Simulation summary

Task: estimate the r²SCAN result for ScPdSi2 (space group Cmcm).
Answer: N(E_F) 0.31 per eV per atom

Q: What does r²SCAN give for the Ca-Mg-Au-Ga compound CaMgAuGa (space group Cmc2_1, no. 36)?
A: The N(E_F) is 0.39 per eV per atom.

Q: What does r²SCAN give for the Ca-Mg-Rh compound Ca3Mg7Rh4 (space group C2/m, no. 12)?
A: The N(E_F) is 0.35 per eV per atom.

Q: What does r2SCAN+rVV10 give for the calcium zinc antimonide Ca3Zn2Sb4 (space group C2/m, no. 12)?
A: The N(E_F) is 0.16 per eV per atom.

Task: estimate the r²SCAN result for the Y-Mg-Ni-Al compound Y8MgNi2Al (space group Imm2, no. 44).
Answer: N(E_F) 0.91 per eV per atom

Q: What does r²SCAN give for the iron zinc silicide Fe14ZnSi (space group P4/mmm, no. 123)?
A: The N(E_F) is 0.55 per eV per atom.

Q: What does r²SCAN give for V6IrPt (space group Pm-3)?
A: The N(E_F) is 0.99 per eV per atom.

Task: estimate the r²SCAN result for CaFeAl3 (space group Pm-3m).
Answer: N(E_F) 0.22 per eV per atom